Computed values

GdCuO2 in No. 166; r2SCAN; average partial charge on gadolinium by Bader partitioning: 2.15 e; average partial charge on copper by Bader partitioning: 0.54 e; average partial charge on oxygen by Bader partitioning: -1.34 e
Ba3MgIrO6 in No. 167; r2SCAN; average partial charge on barium by Bader partitioning: 1.53 e; average partial charge on magnesium by Bader partitioning: 1.74 e; average partial charge on iridium by Bader partitioning: 1.60 e; average partial charge on oxygen by Bader partitioning: -1.32 e
Ag2MgF4 in No. 65; r2SCAN; average partial charge on silver by Bader partitioning: 0.75 e; average partial charge on magnesium by Bader partitioning: 1.79 e; average partial charge on fluorine by Bader partitioning: -0.82 e
Rb2Tc3Se6 in No. 15; r2SCAN+rVV10; average partial charge on rubidium by Bader partitioning: 0.80 e; average partial charge on technetium by Bader partitioning: 0.70 e; average partial charge on selenium by Bader partitioning: -0.62 e
La2Ni2I in No. 187; r2SCAN+rVV10; average partial charge on lanthanum by Bader partitioning: 1.34 e; average partial charge on nickel by Bader partitioning: -0.92 e; average partial charge on iodine by Bader partitioning: -0.84 e
Mn4GeS8 in No. 166; r2SCAN; average partial charge on manganese by Bader partitioning: 1.33 e; average partial charge on germanium by Bader partitioning: 1.12 e; average partial charge on sulfur by Bader partitioning: -0.81 e
LaTe2S in Cmcm; r2SCAN+rVV10; average partial charge on lanthanum by Bader partitioning: 1.83 e; average partial charge on tellurium by Bader partitioning: -0.25 e; average partial charge on sulfur by Bader partitioning: -1.32 e
ZrPt7Si2 in No. 139; r2SCAN; average partial charge on zirconium by Bader partitioning: 1.98 e; average partial charge on platinum by Bader partitioning: -0.73 e; average partial charge on silicon by Bader partitioning: 1.57 e
Sr2ZnGa3 in No. 69; r2SCAN; average partial charge on strontium by Bader partitioning: 1.38 e; average partial charge on zinc by Bader partitioning: -0.52 e; average partial charge on gallium by Bader partitioning: -0.75 e
La2CoGe3 in P6/mmm; r2SCAN; average partial charge on lanthanum by Bader partitioning: 1.49 e; average partial charge on cobalt by Bader partitioning: -0.49 e; average partial charge on germanium by Bader partitioning: -0.83 e
CaFe2(PO4)2 in No. 15; r2SCAN+U; average partial charge on calcium by Bader partitioning: 1.67 e; average partial charge on iron by Bader partitioning: 1.52 e; average partial charge on phosphorus by Bader partitioning: 3.87 e; average partial charge on oxygen by Bader partitioning: -1.56 e
K2Y2HfTe6 in No. 12; r2SCAN+rVV10; average partial charge on potassium by Bader partitioning: 0.80 e; average partial charge on yttrium by Bader partitioning: 1.86 e; average partial charge on hafnium by Bader partitioning: 1.92 e; average partial charge on tellurium by Bader partitioning: -1.21 e